Calculated properties

formula	symmetry	method	result
C6H5IO	P21/c, no. 14	r²SCAN+rVV10	calculated direct gap Eg,dir with spin-orbit coupling included 2.63 eV
SrCuAlS3	P21/m	HSE06	calculated minimum direct band gap 2.19 eV; calculated energy gap including spin-orbit interaction 2.19 eV